Computed values

LaNiNH2 (P4/mmm) / r²SCAN / net magnetization: 0.00 μ_B/atom
tetragonal Mg1 N4 Sc2 Sn1 (I4/mmm) / r²SCAN / net magnetization: 0.00 μ_B/atom
orthorhombic GdScO3 / BEEF-vdW / net magnetization: 0.00 μ_B/atom
tetragonal Ga1 Mo3 O8 Zn2 (P43212) / r²SCAN+U / net magnetization: 0.00 μ_B/atom
rhombohedral Gd2 H1 N1 (R-3m) / r²SCAN / net magnetization: 0.08 μ_B/atom
Ti2AlN (P63/mmc) / r²SCAN / net magnetization: 0.00 μ_B/atom
rhombohedral Cu1 I1 In31 P31 (R3m) / PBEsol / net magnetization: 0.00 μ_B/atom
K2ZnGeO4 (Pca21) / r²SCAN / net magnetization: 0.00 μ_B/atom